diffusion of Si in bulk bcc W by GGA-PBEsol (remark: the same calculation in r2SCAN missed its lab check) -> E_m of the Si–vacancy complex on W sites 1.84 eV